Calculated properties

MgCoMn3O8 [P63mc]; r²SCAN (remark: not the ground state); VRH shear modulus G: 76.90 GPa; E_VRH: 200.1 GPa; single-crystal elastic constant C11: 345.7 GPa; single-crystal elastic constant C12: 131.4 GPa; single-crystal elastic constant C13: 101.4 GPa; single-crystal elastic constant C33: 208.2 GPa
WFe2Ni [I4/mmm]; PET-OMat-S (machine-learned potential); VRH shear modulus G: 86.84 GPa; E_VRH: 224.4 GPa; single-crystal elastic constant C11: 253.4 GPa; single-crystal elastic constant C12: 171.8 GPa; single-crystal elastic constant C13: 139.9 GPa; single-crystal elastic constant C33: 222.6 GPa
Cu2CdZnO4 [I-42m]; PET-OMat-S (machine-learned potential); VRH shear modulus G: 42.12 GPa; E_VRH: 113.8 GPa; single-crystal elastic constant C11: 269.8 GPa; single-crystal elastic constant C12: 122.4 GPa; single-crystal elastic constant C13: 61.51 GPa; single-crystal elastic constant C33: 171.3 GPa
YSn2N3 [P-3m1]; HSE; VRH shear modulus G: 40.53 GPa; E_VRH: 111.9 GPa; single-crystal elastic constant C11: 240.6 GPa; single-crystal elastic constant C12: 119.8 GPa; single-crystal elastic constant C13: 102.8 GPa; single-crystal elastic constant C33: 274.4 GPa
Cd3BeS3Te [R3m]; GGA-PBEsol; VRH shear modulus G: 21.74 GPa; E_VRH: 58.22 GPa; single-crystal elastic constant C11: 90.45 GPa; single-crystal elastic constant C12: 42.76 GPa; single-crystal elastic constant C13: 43.17 GPa
Zr4Nb4Sn3Ge [Amm2]; PET-OMat-S (machine-learned potential); VRH shear modulus G: 45.35 GPa; E_VRH: 121.6 GPa; highest zone-center phonon frequency of the computed cell: 248.4 1/cm; Poisson's ratio (Hill): 0.341; polycrystalline P-wave velocity: 4.925 km s⁻¹; v_t (polycrystal): 2.420 km s⁻¹
Cs2PtF2Br2 [Pmm2]; GGA-PBEsol; VRH shear modulus G: 6.82 GPa; E_VRH: 17.38 GPa; Poisson's ratio (Hill): 0.275; polycrystalline P-wave velocity: 2.078 km s⁻¹; v_t (polycrystal): 1.159 km s⁻¹
ordered Cd0.25Zn0.75Se0.25Te0.75 [R3m]; PET-OMAD-S (machine-learned potential); VRH shear modulus G: 20.86 GPa; E_VRH: 54.84 GPa; single-crystal elastic constant C11: 81.00 GPa; single-crystal elastic constant C12: 33.82 GPa; single-crystal elastic constant C13: 31.45 GPa; single-crystal elastic constant C33: 87.68 GPa